* barium monosilicide [Cmcm]: r2SCAN+rVV10 E_surf for the lowest-energy termination of the most easily formed face 0.40 J/m^2, Φ (lowest-energy face, lowest-energy termination) 1.75 eV
* BaNbCN [P4/nmm]: PBEsol E_surf for the lowest-energy termination of the most easily formed face 0.46 J/m^2
* cesium scandium selenide (CsSc4Se6) [Pmm2]: r2SCAN E_surf for the lowest-energy termination of the most easily formed face 0.24 J/m^2
* Ba2La8Al2Sb2O3 [P4/mmm]: r2SCAN+rVV10 E_surf for the lowest-energy termination of the most easily formed face 0.44 J/m^2, Φ (lowest-energy face, lowest-energy termination) 1.93 eV
* Sb4Se3 [R-3m]: r2SCAN+rVV10 E_surf for the lowest-energy termination of the most easily formed face 0.16 J/m^2, Φ (lowest-energy face, lowest-energy termination) 4.78 eV
* Ca2Y2HfCO2N2 [I4/mmm]: r2SCAN E_surf for the lowest-energy termination of the most easily formed face 0.74 J/m^2, Φ (lowest-energy face, lowest-energy termination) 1.09 eV
* Sr4LaThW4N12 [Cmmm]: r2SCAN E_surf for the lowest-energy termination of the most easily formed face 0.65 J/m^2
* La-Ta-Ru compound LaTa2Ru3 [P4/mmm]: PBEsol E_surf for the lowest-energy termination of the most easily formed face 0.93 J/m^2, Φ (lowest-energy face, lowest-energy termination) 2.15 eV
* Cs2Sr3Ti4O11F2 [Fmm2]: r2SCAN+rVV10 E_surf for the lowest-energy termination of the most easily formed face 0.18 J/m^2
* Mn9Pt2B8 [I-4m2]: r2SCAN E_surf for the lowest-energy termination of the most easily formed face 2.45 J/m^2
* Ba2Sc8Ni7Sb8S2 [P-4m2]: r2SCAN E_surf for the lowest-energy termination of the most easily formed face 0.24 J/m^2, Φ (lowest-energy face, lowest-energy termination) 1.48 eV
* BaLa7As6TeS [Pmmm]: r2SCAN+rVV10 E_surf for the lowest-energy termination of the most easily formed face 0.52 J/m^2, Φ (lowest-energy face, lowest-energy termination) 1.32 eV
* BaSc7Sb4S4 [Pmmm]: PBEsol E_surf for the lowest-energy termination of the most easily formed face 0.52 J/m^2, Φ (lowest-energy face, lowest-energy termination) 1.96 eV
* Ba3Ta4O12 [I4/mmm]: r2SCAN E_surf for the lowest-energy termination of the most easily formed face 0.51 J/m^2, Φ (lowest-energy face, lowest-energy termination) 1.37 eV
* scandium zirconium nitride (Sc2ZrN3) [Immm]: r2SCAN E_surf for the lowest-energy termination of the most easily formed face 1.47 J/m^2, Φ (lowest-energy face, lowest-energy termination) 2.10 eV
* cesium platinum tin telluride (CsPt5SnTe2) [Pmma]: r2SCAN E_surf for the lowest-energy termination of the most easily formed face 0.26 J/m^2, Φ (lowest-energy face, lowest-energy termination) 0.97 eV
* cesium lanthanum aluminum silicide (CsLa4Al2Si8) [P-3m1]: r2SCAN E_surf for the lowest-energy termination of the most easily formed face 0.31 J/m^2, Φ (lowest-energy face, lowest-energy termination) 2.30 eV
* Mg9Al [P-6m2], element: Al: r2SCAN E_surf for the lowest-energy termination of the most easily formed face 0.61 J/m^2, Φ (lowest-energy face, lowest-energy termination) 3.82 eV, plan-view Al share of the lowest-surface-energy plane 0.00 %
* KY4Th3As6Te2 [R-3m]: r2SCAN E_surf for the lowest-energy termination of the most easily formed face 0.48 J/m^2
* yttrium silicide (Y3Si2) [Cmmm], element: Si: r2SCAN E_surf for the lowest-energy termination of the most easily formed face 0.85 J/m^2, Φ (lowest-energy face, lowest-energy termination) 2.31 eV, plan-view Si share of the lowest-surface-energy plane 47 %
* Sm-Re-Al compound Sm4Re3Al5 [C2221]: r2SCAN E_surf for the lowest-energy termination of the most easily formed face 1.18 J/m^2
* Ba4Cu7Sc2AlO6 [Imm2]: r2SCAN E_surf for the lowest-energy termination of the most easily formed face 0.24 J/m^2, Φ (lowest-energy face, lowest-energy termination) 2.90 eV
* thallium niobium oxide (TlNb3O8) [Cmcm]: r2SCAN E_surf for the lowest-energy termination of the most easily formed face 0.15 J/m^2